When H1 P2 in #12 is calculated with r²SCAN+rVV10, the shear modulus is 15 GPa and the Young's modulus is 37 GPa. When Nb1 Pd2 in #71 is calculated with DFT (r2SCAN), the shear modulus is 80 GPa and the Young's modulus is 214 GPa.